{"compound": "dissociation of adsorbed BF2 into adsorbed BF and F on Mo(110)", "method": "harmonic transition-state theory on rev-vdW-DF2", "remark": "this method missed its lab check on barriers", "log10 k_fwd (s⁻¹) at 200 °C": 9.7, "log10 k_fwd (s⁻¹) at 300 °C": 10.2, "log10 k_fwd (s⁻¹) at 400 °C": 10.5, "log10 k_b (s⁻¹ per site, unit coverages) at 300 °C": 5.8}
{"compound": "reaction CHCHCHCHC* + O* → CCHCHCHC* + OH* on the Ru(0001) surface", "method": "harmonic transition-state theory on r2SCAN+rVV10//rev-vdW-DF2", "remark": "the same calculation in rev-vdW-DF2 missed its lab check on barriers", "log10 of the forward rate constant in site⁻¹ s⁻¹ at 200 °C and unit coverages": -2.0, "log10 of the forward rate constant in site⁻¹ s⁻¹ at 300 °C and unit coverages": 0.7, "log10 of the forward rate constant in site⁻¹ s⁻¹ at 400 °C and unit coverages": 2.6, "log10 k_b (s⁻¹ per site, unit coverages) at 300 °C": 3.5}